Simulation summary

1. Ba8Ru4TaW3O24 in Pm-3m, no. 221: DFT-r2SCAN mass density 8.22 g/cm^3, formation energy with respect to competing phases 54 meV/atom, E_coh 6.10 eV/atom, DOS at EF 0.16 per eV per atom
2. BaB4 in I4/mmm, no. 139: r2SCAN+rVV10 mass density 4.39 g/cm^3, formation energy with respect to competing phases 64 meV/atom, E_coh 5.90 eV/atom, DOS at EF 0.05 per eV per atom
3. CaMg9Si10As20 in I-4: DFT-r2SCAN mass density 3.57 g/cm^3, formation energy with respect to competing phases 27 meV/atom, E_coh 3.47 eV/atom
4. ScHf2GeSi2 in Cmcm, no. 63: DFT-r2SCAN mass density 8.39 g/cm^3, formation energy with respect to competing phases 38 meV/atom, E_coh 5.83 eV/atom, DOS at EF 0.37 per eV per atom
5. antiperovskite Ca3AuN: DFT-r2SCAN mass density 4.96 g/cm^3, formation energy with respect to competing phases 34 meV/atom, E_coh 3.74 eV/atom, DOS at EF 0.49 per eV per atom
6. Y2ZrO4F2 in P-3m1, no. 164: r2SCAN+rVV10 mass density 5.58 g/cm^3, formation energy with respect to competing phases 45 meV/atom, E_coh 7.16 eV/atom
7. SnTaS2 in R-3m: r2SCAN+rVV10 mass density 7.21 g/cm^3, formation energy with respect to competing phases 62 meV/atom, E_coh 5.40 eV/atom, DOS at EF 0.41 per eV per atom; vs lab value: SnTaS2 (P63/mmc): density = 7.31 g/cm³ (density from cell, neutron powder diffraction)
8. Ti16N15 in P4/mmm, no. 123: DFT-r2SCAN mass density 5.35 g/cm^3, formation energy with respect to competing phases 6 meV/atom, E_coh 6.64 eV/atom, DOS at EF 0.43 per eV per atom
9. Cs2TcO3F3 in P3m1, no. 156: r2SCAN+rVV10 mass density 4.86 g/cm^3, formation energy with respect to competing phases -73 meV/atom, E_coh 4.55 eV/atom
10. BeGaAlO4 in R-3, no. 148: DFT-r2SCAN mass density 3.76 g/cm^3, formation energy with respect to competing phases 46 meV/atom, E_coh 5.84 eV/atom
11. Hf5As4 in P63/mcm: DFT-r2SCAN mass density 12.05 g/cm^3, formation energy with respect to competing phases 191 meV/atom, E_coh 5.70 eV/atom, DOS at EF 0.59 per eV per atom
12. NaCl-type magnesium selenide: DFT (LDA) mass density 4.37 g/cm^3, formation energy with respect to competing phases -647 meV/atom; vs lab value: density = 4.2 g/cm³ (rock salt)